Simulation summary

Within ωB97M-V/SMD//B3LYP-D4, the aqueous cleavage of the Ge-Ge bond of GeH2-Ge on an edge of a ten-atom cage cut from germanium and capped with H, as on a (100) face (a cluster model of germanium) by F⁻ (explicit solvation by 3 extra waters, 1 molar etchant, direct channel, not via an adduct) (remark: this method missed its lab check; ωB97M-V's barriers for Ge and SiGe are far above those from measured etch rates) is found to have a free energy of activation ΔG$_{act}$ (25 °C, max. rise from reactants or any prior minimum) of 154.9 kJ/mol, a log10(k$_{Eyring}$/s⁻¹) per bond at 25 °C with 1 mol/L etchant of -14.3 and a log_10 of the per-bond second-order Eyring rate constant (M⁻¹ s⁻¹) at 25 °C in the dilute limit of -14.3.

the reaction ZrCp2Cl2* → ZrCpCl2* + (Cp)* on Si-terminated ZrSi2(021) (axes c < a < b) was studied in RPBE//rev-vdW-DF2 (remark: the barrier may be far too high, as the path may not begin at the reactant's lowest pose; the saddle is mainly another motion than the bond's breaking; the reactant is unbound in this method, so this means little), where its barrier height from the adsorbed reactant to the transition state equals 0.92 eV.

Within r²SCAN, an In atom (bonded to 6 O at 2.09 to 2.34 Å) in amorphous In$_2$O$_3$ (pristine structure from quench run 6) (remark: such values missed their lab check, which had only other elements; a learned potential made the glass) is found to have a ¹¹⁵In nuclear quadrupole coupling constant (C_Q) of 162 MHz and an asymmetry parameter η of the electric field gradient tensor of 0.70.

Within optB88-vdW//rev-vdW-DF2, ligand dissociation on Si/Ti-terminated Ti$_5$Si$_3$(0001) (*Ti(cyclo[CCHCHCHCH])Cl$_3$ → *TiCl$_3$ + *cyclo[CCHCHCHCH]) (remark: the same calculation in rev-vdW-DF2 missed its lab check; a bond is so stretched that an adsorbate may be little more than its pieces; the program warned about an electronic state) is found to have a barrier height from the adsorbed reactant to the transition state of 0.31 eV.

Within PBEsol on HSE06 geometries, Ga-site Al next to Ga-site Ca in monoclinic Ga$_2$O$_3$ (charge +1, spin 1, on the Ga site with 6 O at a mean 2.00 Å and the Ga site with 6 O at a mean 2.00 Å, about C1 symmetry) is found to have a total net spin on aluminum atoms of -0.01 electrons, a total net spin on calcium atoms of -0.01 electrons, a total net spin on gallium atoms of -0.02 electrons and a total net spin on oxygen atoms of 2.03 electrons.

Within PBEsol ΔSCF on r2SCAN+rVV10 geometries, an N atom (bonded to 2 C and Hf, and to Si of the surface; one of 2 alike) of intact adsorbed Hf(NMe2)4 on bare Si$_{0.5}$Ge$_{0.5}$(100) in the p(2×2) buckled-dimer reconstruction (adsorption density 0.82 nm⁻²) (remark: not checked against measurements; one random arrangement of the alloy; a bond of the surface opens) is found to have a core-level shift (CLS) of N 1s referenced to the N atom with 2 C and one Hf as nearest neighbors in an isolated Hf(NMe2)4 molecule of 1.15 eV.

Within r2SCAN+rVV10, a free-standing (100) AlN slab (bct, P42/mnm) comprising 6 cation layers (indexed using lattice parameters 5.3, 5.3 and 3.1 Å, 2×1 simulation cell, 3 H$_2$O per 33 Å² added to each of the two surfaces) (remark: not checked against measurements) is found to have a surface stress σ$_s$ parallel to the 6.19 Å side of the cell (+ tensile, − compressive) of 0.26 N/m, a τ$_⊥$ (surface stress normal to the 6.19 Å cell edge, tension positive) of 0.70 N/m and a surface shear stress magnitude along the 6.19 Å cell vector of 0.09 N/m.

Within r2SCAN + Landauer transport, Co substituting for Al at the Σ5 (310)[001] symmetric tilt grain boundary in θ-CuAl2 (2.2 solute atoms per nm²) (remark: this method missed its lab check on pure metals' clean boundaries; may include another fault beside the boundary; may not be converged) is found to have an additional specific resistance due to the solute of 0.223 fΩ m², a RA product of 0.725 fΩ m², an electron reflection coefficient R (mean) of 40.1 % and an area-normalised Landauer conductance, G/A of 0.5533 ×10¹⁵ S/m².

Within HSE06 on r2SCAN+rVV10 geometries, a bilayer of BiTeCl (Te-Bi-Cl from the bottom) in AbC BaC stacking (bottom-up stacking notation, uppercase anions) (remark: not checked against measurements) is found to have a VBM relative to the vacuum level above (at 0.24 of the way from Γ to K) of -7.368 eV, a layer 1 contribution to the VBM (layers counted from the bottom) of 5 %, a layer 2 contribution to the VBM (layers counted from the bottom) of 95 %, an E$_{CBM}$(Γ) − E$_{vac}$ (top side) of -5.853 eV, a layer-resolved CBM weight (layer 1, numbered bottom to top) of 94 % and a layer-resolved CBM weight (layer 2, numbered bottom to top) of 6 %.

Within r²SCAN, an O vacancy holding one H in amorphous SnO2 (charge 0, with H bonded to Sn at 1.73 Å, and 2.74 Å from the nearest O) (remark: a learned potential made the glass) is found to have a net charge on H by Bader partitioning of -0.37 e.

Within r2SCAN+rVV10 on rev-vdW-DF2 geometries, an ordered monolayer of the thiol C4H10S (R-SH → RS* + H*, R = butyl, H* on a surface anion) on pristine (001) facet of monoclinic-phase ZrO$_2$ (Γ = 2.48 molecules nm⁻², 2/cell) (remark: this kind of calculation missed its lab check; such changes were mostly too negative; the surface may rebuild to a lower form) is found to have a WF shift vs. uncoated substrate (flat-band vacuum-level step) of -0.71 eV.

Within a mean-field microkinetic model on RPBE//rev-vdW-DF2 (worse than guessing on published processes), thermal ALD of Mo5Si3 on Si-terminated Mo5Si3(110) from MoF5, then Si2H6 (doses: 10 Pa for 2 s then 100 Pa for 10 s, with 5 s purges) (remark: this model missed its lab check; growth from the precursor alone may be false; some by-products' volatility is assumed; saturation is unsure, as dense layers rebuild the surface; no growth of Mo5Si3; that may be false, as this functional puts deposition too far uphill) is found to have a net Mo deposition per ALD cycle at 100 °C of 0.00 atoms/nm², a net Si deposition per ALD cycle at 100 °C of 0.00 atoms/nm², a net Mo deposition per ALD cycle at 200 °C of 0.00 atoms/nm² and a net Si deposition per ALD cycle at 200 °C of 0.00 atoms/nm².

Mn substituting for Si at the coincidence NiSi$_2$–TiN interface (Si-terminated NiSi$_2$(111), Ti-terminated TiN(111)) (interfacial solute density of one atom per 0.88 nm², 7:12 surface cells in coincidence at 10.9°, TiN side strained by -2.8% and -2.8%) was studied in RPBE (remark: not checked against measurements; an idealized interface, with no sites tried inside the TiN; the solute relaxes over 1 Å off that site), where its energy change on moving the solute from a substitutional site in bulk NiSi$_2$ to the most stable segregation site equals -0.11 eV.

Within PBE0-D3(BJ)/SMD//B3LYP-D4, acid-mediated hydrolysis of the silicon–chlorine bond by aqueous H$_3$O⁺ on a halogen-etched silicon surface modeled as a Si(SiH$_3$)$_3$–Cl cluster (4 extra explicit H2O, [etchant] = 1 M, associative pathway) (remark: this method missed its lab check; in ωB97M-V/SMD it lies below a neighboring minimum, so is no barrier from that side; probably too high, as the hydronium must stay beside the bond) is found to have a ΔG‡(TS1) vs. separated reactants (Si–O formation, 25 °C) of 45.7 kJ/mol.

Within PBEsol on rescaled r2SCAN geometries, cleavage through a sheet of Sc on Mo sites in the (001) plane of MoSi2 (I4/mmm) (C11b structure, 2.44 Sc per nm² or 1 per 4 primitive cells of the plane, neutral cell, cut between atomic planes 1.33 Å apart, with Si outermost on both sides) (remark: not checked against measurements) is found to have a rigid ΔW$_{sep}$ per Sc atom (doped minus pure crystal) of -1.04 eV, a σ$_{max}$ of the rigid traction–separation curve (estimated at the r²SCAN peak position) of 33.2 GPa and a relative change in peak traction compared with the pure crystal, estimated at the r2SCAN peak opening of -7.5 %.

The band of the symmetric Pt-C stretch of CH3 bonded to Pt (one mode per cell) at the reacting site after the step Pt(MeCp)Me3 → C9H15Pt* + H* (Pt(MeCp)Me3 dissociates at a C-H bond of the ring's methyl) on Ir(111), with a quarter layer of O in fcc hollows (2×2) (1.0 nm² cell) was studied in r2SCAN+rVV10 (remark: the product may have lower forms), where its average interatomic distance in the bonds that stretch equals 2.047 Å, its Cartesian spring constant between the bonded atoms along the internuclear axis equals 10.8 eV/Å² and its assigned motion's contribution to the vibrational band equals 70 %.

The reaction O-H* + Fe(iPr-amd)2 → O-Fe(iPr-amd)* + HiPr-amd (first ligand exchange; iPr-amd = N,N'-diisopropylacetamidinato) on hydroxylated m-HfO$_2$($\bar{1}$11) with 2.3 terminal and 2.3 bridging OH groups per nm² (surface supercell of 1.31 nm²) was studied in RPBE//r2SCAN+rVV10 (remark: r2SCAN+rVV10 missed its lab check on barriers), where its effective energy barrier including the desorption step (largest climb from any state to any later state) equals 2.36 eV.

Ga-site Al next to Ga-site Si in GaN (charge +1, Cs symmetry, local vibrational mode: the 2nd highest of 9 found about its light atoms, mainly a stretch of N-Si) was studied in r²SCAN (remark: further local modes may be missing; may lie within the host's longitudinal optical band), where its isotopic shift Δν in the harmonic approximation (³⁰Si relative to ²⁸Si at the Si atom of the defect) equals -5.1 cm⁻¹ and its ν$_{harm}$(¹⁵N) − ν$_{harm}$(¹⁴N) for substitution of one N at a distance of 1.78 Å from the defect Si equals -12.7 cm⁻¹.

Within HSE06 on r2SCAN geometries, an In atom (bonded to 4 O at 2.04 to 2.08 Å) in a-In-Ga-O (cation ratio In:Ga = 2:1) (pristine structure from quench run 7) (remark: such values missed their lab check, which had only other elements; a learned potential made the glass) is found to have a ¹¹⁵In nuclear quadrupole coupling constant (C_Q) of -160 MHz.

the elementary step SiH$_3$Cl* → SiH$_3$* + Cl* on CoSi$_2$(111) (Si termination) with N,N'-diisopropylacetamidinate pre-adsorbed at 1.3 per nm² (1.49 nm² cell, iPr-amd: N,N'-diisopropylacetamidinate) was studied in harmonic transition-state theory on optB88-vdW//rev-vdW-DF2 (remark: the same calculation in rev-vdW-DF2 missed its lab check on clean surfaces' barriers), where its log10(k$_f$/s⁻¹) at 200 °C equals 2.6, its log10(k$_f$/s⁻¹) at 300 °C equals 4.3, its log10(k$_f$/s⁻¹) at 400 °C equals 5.4, its common logarithm of the rate constant of the back reaction in s⁻¹ per site, at 300 °C and unit coverages equals -0.2 and its decadic logarithm of the reactive sticking coefficient at 300 °C in the absence of blocking by the layer equals -7.3.

Within optB88-vdW//rev-vdW-DF2, CHCC* → CH* + C2* on the Sc/Si-terminated ScSi(010) surface (lattice parameters c < a < b) (remark: not checked against measurements) is found to have a ΔE of reaction with adsorbates at infinite separation of 0.27 eV.

F-site Si in orthorhombic YF$_3$ (Wyckoff position 4c, coordinated by 3 Y and 8 F at 2.63 Å on average) was studied in r²SCAN (remark: this charge state isn't settled), where its shortest Si–Y bond length, q = -3 equals 2.60 Å, its off-centre displacement of the Si atom at charge -3 equals 1.16 Å, its shortest Si–Y bond length, q = -4 equals 2.72 Å, its off-centre displacement of the Si atom at charge -4 equals 1.33 Å, its shortest Si–Y bond length, q = -5 equals 2.69 Å and its off-centre displacement of the Si atom at charge -5 equals 1.28 Å.

Zr diffusion by exchange with a vacancy in Ru$_2$Al$_3$ (I4/mmm) (starting from an Zr_Ru–V_Ru pair, whose minimum-energy arrangement puts Zr on the Al sublattice) was studied in r²SCAN (remark: not checked against measurements; the host rearranges differently round the pair and the lone vacancy), where its binding energy of the solute–vacancy pair (positive values mean binding) equals 0.25 eV.

Within r²SCAN, an ordered alloy with Nb on 1 of 8 Ti sites in TiN (Fm$\bar{3}$m) (neutral Ti7NbN8 cell of symmetry Fm-3m, in tension along [100], other stresses relaxed) is found to have a bond distance r_Ti–N (bond with the largest elongation, ε$_{tensile}$ = 0%) of 2.092 Å, a bond distance r_Ti–N (bond with the largest elongation, ε$_{tensile}$ = 1%) of 2.115 Å, a bond distance r_Ti–N (bond with the largest elongation, ε$_{tensile}$ = 2.5%) of 2.151 Å, a bond distance r_Ti–N (bond with the largest elongation, ε$_{tensile}$ = 5%) of 2.212 Å, a bond distance r_Ti–N (bond with the largest elongation, ε$_{tensile}$ = 7.5%) of 2.273 Å and a bond distance r_Ti–N (bond with the largest elongation, ε$_{tensile}$ = 10%) of 2.336 Å.